{"compound": "Rh substituting for one Cu atom at a depth of 5.4 Å in Cu(100)", "method": "RPBE on rescaled rev-vdW-DF2 geometries", "remark": "the same calculation in rev-vdW-DF2 missed its lab check on pure metals", "energy to replace one copper atom with rhodium using the elemental solids as reservoirs [eV]": -0.05}